Crystal; System; Theory; Remark; Result
W(110) (clean surface); "reaction AlCl3 → AlCl2* + Cl* at a full inhibitor layer of butanethiol (bound by BuSH → C4H9* + S* + ½ H2; 2.7 per nm²), supercell area 1.48 nm², p_gas = 10 Pa"; transition-state theory on rev-vdW-DF2//r2SCAN+rVV10; "not checked against measurements; an unconfirmed saddle; the inhibitors move aside, over an unknown barrier; the product can fall back, so it assumes a further step that takes 1 s; with estimated vibrations"; "log10 of the net rate per site in s⁻¹, ignoring competing reactions (150 °C) 0.5; log10 of the net rate per site in s⁻¹, ignoring competing reactions (250 °C) 0.4; log10 of the net rate per site in s⁻¹, ignoring competing reactions (350 °C) 0.2"
amorphous Ta2O5 with 4.7 OH per nm²; "reaction [C2H5O]* + MoO2Cl2 → Cl* + [C2H5O]MoO2Cl at a full inhibitor layer of ethanol (bound by EtOH + OH* → C2H5O* + H2O; 4.7 per nm²), 1.27 nm² cell, gas at 10 Pa"; transition-state theory on optB88-vdW//r2SCAN+rVV10; "not checked against measurements; from a constrained structure, not a true saddle; one patch of a glass that a learned potential made; the adsorbed product is only the whole precursor, with a bridging ligand; the products lie above the transition state; the slab has a lower form; with estimated vibrations"; "log10 of the net rate per site in s⁻¹, ignoring competing reactions (250 °C) 3.6; log10 of the net rate per site in s⁻¹, ignoring competing reactions (400 °C) 2.9; log10 of the net rate per site in s⁻¹, ignoring competing reactions (550 °C) 2.1"
OH-terminated a-MoO3 (4.1 OH/nm²) as a model for molybdenum native oxide; reaction aniline → C6H7N(H)* (in which the surface's O-H bond parts, with what it took from the surface in brackets), supercell area 1.46 nm², p_gas = 10 Pa; transition-state theory on r2SCAN+rVV10; "this method missed its lab check on sticking probabilities; an electron probably moves on adsorption; no saddle was found; one patch of a glass that a learned potential made; the adsorbed molecule is an ion; the product can fall back, so it assumes a further step that takes 1 s"; "log10 of the net rate per site in s⁻¹, ignoring competing reactions (150 °C) -1.0; log10 of the net rate per site in s⁻¹, ignoring competing reactions (250 °C) -3.5; log10 of the net rate per site in s⁻¹, ignoring competing reactions (350 °C) -5.2; log10 of the net rate per site in s⁻¹, ignoring competing reactions (450 °C) -6.4"
amorphous HfO2 with 6.7 OH/nm²; "reaction O-H* + MoCl5 → O-MoCl4* + HCl at a full inhibitor layer of butylphosphonic acid (bound by BuPO3H2 + OH* → PC4H10O3* + H2O; 3.3 per nm²), supercell area 1.19 nm², p_gas = 10 Pa"; transition-state theory on r2SCAN+rVV10; "not checked against measurements; a higher saddle may lie on the way; an unconfirmed saddle; one patch of a glass that a learned potential made; the separated products may be too high; with estimated vibrations"; "log10 of the net rate per site in s⁻¹, ignoring competing reactions (250 °C) -3.1; log10 of the net rate per site in s⁻¹, ignoring competing reactions (400 °C) -2.6; log10 of the net rate per site in s⁻¹, ignoring competing reactions (550 °C) -2.3"
amorphous SiO2 with 4.1 OH per nm²; "reaction C5H9O2* + H2 → tBuCOOH + H* at a full inhibitor layer of pivalic acid (bound by tBuCOOH + OH* → C5H9O2* + H2O; 2.8 per nm²), 1.45 nm² cell, gas at 10 Pa"; transition-state theory on ωB97M-V//r2SCAN+rVV10; "r2SCAN+rVV10 missed its lab check on layers' densities and losses; one patch of a glass that a learned potential made; the loss may only thin the layer; the slab has a lower form"; "log10 of the net rate per site in s⁻¹, ignoring competing reactions (150 °C) -21.7; log10 of the net rate per site in s⁻¹, ignoring competing reactions (250 °C) -17.2; log10 of the net rate per site in s⁻¹, ignoring competing reactions (350 °C) -14.1; log10 of the net rate per site in s⁻¹, ignoring competing reactions (450 °C) -11.8"
β-Si3N4(0001) with 6.0 OH and 6.0 NH per nm²; reaction O-H* + Ru(EtCp)(dmpd) → O-Ru(dmpd)* + EtCpH (Ru(EtCp)(dmpd) = (2,4-dimethylpentadienyl)(ethylcyclopentadienyl)ruthenium), 1.50 nm² cell, gas at 10 Pa; transition-state theory on HSE06-D3(BJ)//r2SCAN+rVV10; "r2SCAN+rVV10 missed its lab check on sticking probabilities; the slab has a lower form; with estimated vibrations"; "log10 of the net rate per site in s⁻¹, ignoring competing reactions (150 °C) -17.5; log10 of the net rate per site in s⁻¹, ignoring competing reactions (250 °C) -14.1; log10 of the net rate per site in s⁻¹, ignoring competing reactions (350 °C) -11.9; log10 of the net rate per site in s⁻¹, ignoring competing reactions (450 °C) -10.2"
amorphous Al2O3 with 7.2 OH/nm²; reaction SiMe2(nBu)(NMe2) → SiMe2(nBu)* + NMe2* (SiMe2(nBu)(NMe2) = butyl(dimethylamino)dimethylsilane), supercell area 2.22 nm², p_gas = 10 Pa; transition-state theory on r2SCAN+rVV10; "this method missed its lab check on sticking probabilities; one patch of a glass that a learned potential made; the product can fall back, so it assumes a further step that takes 1 s; the slab has a lower form; with estimated vibrations"; "log10 of the net rate per site in s⁻¹, ignoring competing reactions (150 °C) -19.2; log10 of the net rate per site in s⁻¹, ignoring competing reactions (250 °C) -18.9; log10 of the net rate per site in s⁻¹, ignoring competing reactions (350 °C) -18.7; log10 of the net rate per site in s⁻¹, ignoring competing reactions (450 °C) -18.6"
bare Mo(110); "reaction [C2H5S]* + MoO2Cl2 → Cl* + [C2H5S]MoO2Cl* at a full inhibitor layer of ethanethiol (bound by EtSH → C2H5S* + ½ H2; 5.9 per nm²), 1.54 nm² cell, gas at 10 Pa"; transition-state theory on r2SCAN+rVV10; "not checked against measurements; from a constrained structure, not a true saddle; its electronic state is in doubt; the adsorbed precursor is ionized, so this holds only at about one per cell; the product can fall back, so it assumes a further step that takes 1 s; the top may be a constrained point on the way into the layer; with estimated vibrations"; "log10 of the net rate per site in s⁻¹, ignoring competing reactions (250 °C) -3.4; log10 of the net rate per site in s⁻¹, ignoring competing reactions (400 °C) -5.2; log10 of the net rate per site in s⁻¹, ignoring competing reactions (550 °C) -6.8"
bare Si0.5Ge0.5(100), with buckled dimers (p(2×2)); reaction SiH4 → SiH3* + H*, 1.22 nm² cell, gas at 10 Pa; transition-state theory on r2SCAN+rVV10; "this method missed its lab check on sticking probabilities; a lower path may exist; one random arrangement of the alloy"; "log10 of the net rate per site in s⁻¹, ignoring competing reactions (150 °C) 1.6; log10 of the net rate per site in s⁻¹, ignoring competing reactions (250 °C) 1.6; log10 of the net rate per site in s⁻¹, ignoring competing reactions (350 °C) 1.6; log10 of the net rate per site in s⁻¹, ignoring competing reactions (450 °C) 1.6"
Ru(0001) (clean surface); "reaction Hf(NMe2)4 → C8H23HfN4* + H* (by C-H scission; Hf(NMe2)4 = tetrakis(dimethylamido)hafnium) at a full inhibitor layer of methanesulfonic acid (bound by MeSO3H → CH3SO3* + ½ H2; 5.7 per nm²), supercell area 1.57 nm², p_gas = 10 Pa"; transition-state theory on r2SCAN+rVV10; "not checked against measurements; a product has no bond to the surface, and might desorb; an inhibitor lifts off the surface, over an unknown barrier; assumes that the H is carried off; includes a rearrangement of the surface; the inhibitors move aside, over an unknown barrier; with estimated vibrations"; "log10 of the net rate per site in s⁻¹, ignoring competing reactions (150 °C) -7.7; log10 of the net rate per site in s⁻¹, ignoring competing reactions (250 °C) -7.5; log10 of the net rate per site in s⁻¹, ignoring competing reactions (350 °C) -7.4"
Si(100)-(2×1), with one H on each dimer atom; "reaction Si-H* + Ru(EtCp)2 → Si-Ru(EtCp)* + EtCpH (Ru(EtCp)2 = bis(ethylcyclopentadienyl)ruthenium) at a full inhibitor layer of butylphosphonic acid (bound by BuPO3H2 + H* → PC4H10O3* + H2; 5.1 per nm²), less one molecule per cell,, 1.18 nm² cell, gas at 10 Pa"; transition-state theory on rev-vdW-DF2//r2SCAN+rVV10; "not checked against measurements; a structure isn't fully relaxed; a surface atom is drawn up, over an unknown barrier; from a constrained structure, not a true saddle; its electronic state is in doubt; other bonds change too; the final products' energy is unknown; with estimated vibrations"; "log10 of the net rate per site in s⁻¹, ignoring competing reactions (150 °C) -72.0; log10 of the net rate per site in s⁻¹, ignoring competing reactions (250 °C) -58.9; log10 of the net rate per site in s⁻¹, ignoring competing reactions (350 °C) -49.9"
amorphous TiO2 with 4.1 OH per nm²; reaction MoCl5 → MoCl4* + Cl* (with one of the surface's O pulled off it and onto the Mo), 1.46 nm² cell, gas at 10 Pa; transition-state theory on rev-vdW-DF2//r2SCAN+rVV10; "this method missed its lab check on sticking probabilities; a higher saddle may lie on the way; includes a surface proton's move; one patch of a glass that a learned potential made; other bonds change too; the product can fall back, so it assumes a further step that takes 1 s"; "log10 of the net rate per site in s⁻¹, ignoring competing reactions (150 °C) 4.2; log10 of the net rate per site in s⁻¹, ignoring competing reactions (250 °C) 2.2; log10 of the net rate per site in s⁻¹, ignoring competing reactions (350 °C) -0.4; log10 of the net rate per site in s⁻¹, ignoring competing reactions (450 °C) -2.3"
hydroxylated monoclinic ZrO2 (-111) surface with a bridging OH density of 4.5 nm⁻²; "reaction O-H* + MoCl5 → O-MoCl4* + HCl at a full inhibitor layer of (dimethylamino)trimethylsilane (bound by SiMe3(NMe2) + H* → SiC3H9* + C2H7N; 3.0 per nm²), supercell area 1.33 nm², p_gas = 10 Pa"; transition-state theory on HSE06-D3(BJ)//r2SCAN+rVV10; "not checked against measurements; a surface atom is drawn up, over an unknown barrier; from a constrained structure, not a true saddle; other bonds change too; with estimated vibrations"; "log10 of the net rate per site in s⁻¹, ignoring competing reactions (250 °C) -17.1; log10 of the net rate per site in s⁻¹, ignoring competing reactions (400 °C) -13.4; log10 of the net rate per site in s⁻¹, ignoring competing reactions (550 °C) -11.0"
clean (100) surface of TiN; "reaction MoCp2H2 → MoH2(C5H5)* + C5H5* (MoCp2H2 = bis(cyclopentadienyl)dihydridomolybdenum) at a full inhibitor layer of butanethiol (bound by BuSH → C4H9S* + ½ H2; 5.6 per nm²), supercell area 1.78 nm², p_gas = 10 Pa"; transition-state theory on r2SCAN+rVV10; "not checked against measurements; from a constrained structure, not a true saddle; the final products' energy is unknown; the inhibitors move aside, over an unknown barrier; the reference layer relaxed to a lower form; with estimated vibrations"; "log10 of the net rate per site in s⁻¹, ignoring competing reactions (150 °C) -91.3; log10 of the net rate per site in s⁻¹, ignoring competing reactions (250 °C) -74.0; log10 of the net rate per site in s⁻¹, ignoring competing reactions (350 °C) -62.2"
clean C54-TiSi2(001); "reaction Hf(NMe2)4 → C8H23HfN4* + H* (by C-H scission; Hf(NMe2)4 = tetrakis(dimethylamido)hafnium), supercell area 1.57 nm², p_gas = 10 Pa"; transition-state theory on optB88-vdW//r2SCAN+rVV10; "r2SCAN+rVV10 missed its lab check on sticking probabilities; assumes that the H is carried off; the slab has a lower form; with estimated vibrations"; "log10 of the net rate per site in s⁻¹, ignoring competing reactions (150 °C) 1.0; log10 of the net rate per site in s⁻¹, ignoring competing reactions (250 °C) 3.2; log10 of the net rate per site in s⁻¹, ignoring competing reactions (350 °C) 4.0; log10 of the net rate per site in s⁻¹, ignoring competing reactions (450 °C) 4.0"
bare Cu(111); "reaction [C4H4N]* + HfCp(NMe2)3 → NMe2* + [C4H4N]Hf(C5H5)(NMe2)2* (HfCp(NMe2)3 = (cyclopentadienyl)tris(dimethylamido)hafnium) at a full inhibitor layer of pyrrole (bound by pyrrole → C4H4N* + ½ H2; 4.0 per nm²), less one molecule per cell,, 1.48 nm² cell, gas at 10 Pa"; transition-state theory on rev-vdW-DF2//r2SCAN+rVV10; "not checked against measurements; a product has no bond to the surface, and might desorb; from a constrained structure, not a true saddle; the product can fall back, so it assumes a further step that takes 1 s; with estimated vibrations"; "log10 of the net rate per site in s⁻¹, ignoring competing reactions (150 °C) -4.8; log10 of the net rate per site in s⁻¹, ignoring competing reactions (250 °C) -6.9; log10 of the net rate per site in s⁻¹, ignoring competing reactions (350 °C) -8.2"
Co(0001) (clean surface); "reaction Ru(EtCp)2 → C14H17Ru* + H* (by C-H scission; Ru(EtCp)2 = bis(ethylcyclopentadienyl)ruthenium) at a full inhibitor layer of acetylacetone (enol) (bound by Hacac → C5H7O2* + ½ H2; 2.7 per nm²), less one molecule per cell,, supercell area 1.47 nm², p_gas = 10 Pa"; transition-state theory on optB88-vdW//r2SCAN+rVV10; "not checked against measurements; an unconfirmed saddle; assumes that the H is carried off; the inhibitors move aside, over an unknown barrier; with estimated vibrations"; "log10 of the net rate per site in s⁻¹, ignoring competing reactions (150 °C) 3.9; log10 of the net rate per site in s⁻¹, ignoring competing reactions (250 °C) 3.1; log10 of the net rate per site in s⁻¹, ignoring competing reactions (350 °C) 2.4"
bare Pt(111); "reaction Ru(tmm)(CO)3 → C7H5O3Ru* + H* (by C-H scission; Ru(tmm)(CO)3 = tricarbonyl(trimethylenemethane)ruthenium) at a full inhibitor layer of acetylacetone (enol) (bound by Hacac → C5H7O2* + ½ H2; 2.4 per nm²), 1.67 nm² cell, gas at 10 Pa"; transition-state theory on optB88-vdW//r2SCAN+rVV10; "not checked against measurements; assumes that the H is carried off; with estimated vibrations"; "log10 of the net rate per site in s⁻¹, ignoring competing reactions (150 °C) -27.4; log10 of the net rate per site in s⁻¹, ignoring competing reactions (250 °C) -22.6; log10 of the net rate per site in s⁻¹, ignoring competing reactions (350 °C) -19.2"